First-principles data

Q: What does rev-vdW-DF2 give for Si-terminated C49-TiSi2(021) (lattice parameters a < c < b) covered with atomic fluorine (surface cell area 1.36 nm²) (remark: not checked against measurements; the surface itself rearranges; may be far too high, as forms that rebuild the surface were set aside)?
A: The mean formation energy per adsorbate (13.3 per nm², against F2(g)) is -3.96 eV and the mean formation energy per adsorbate (18.4 per nm², against F2(g)) is -3.91 eV.

Q: What does rev-vdW-DF2 give for surface-bound CH2CHCH2 on the (0001) facet of ruthenium (surface cell area 1.02 nm²)?
A: The mean formation energy per adsorbate (6.9 per nm², against CH4(g) and H2(g)) is 2.88 eV.